Calculated properties

With vdW-DF-cx, we obtain for ordered Rb0.5K1.5NaAs (#156) (remark: doubtful: the gap is so narrow that the bands may be inverted) a hole eff. mass (directional harmonic avg.) of 0.840 mₑ.
Calculations on Ba2Ag2S2Se (C2/m) with N12 yield an incompressibility of 25 GPa.
Calculations on MgTiAuAg (F-43m) with DFT-PBEsol yield an incompressibility of 118 GPa.
With GFN1-xTB (tight binding), we obtain for Be3HgTe4 (#215) (+1.5% biaxial strain in the (110) plane) an energy difference ΔE with respect to the unstrained lattice of 5.287 meV per atom and a mean in-plane normal stress in the tension-positive convention of 2.321 GPa.
Calculations on ScCu2Ga (P4/mmm) with TM yield a formation energy per atom of -0.2 eV/atom.
With DFT-PBEsol, we obtain for K2NaOI (P4/mmm) an incompressibility of 24 GPa.
Calculations on ordered SrAg3Al0.5Ga1.5 (#187) with vdW-DF3-opt1 yield a formation energy per atom of -0.3 eV/atom.
With HSE06+D3(BJ), we obtain for SnZnSe2 (#160) a theoretical Eg of 0.8 eV.